* Ba6Y2Al4O15 in P2/c: hybrid DFT (HSE06) calculated minimum vertical gap between the valence and conduction bands 5.55 eV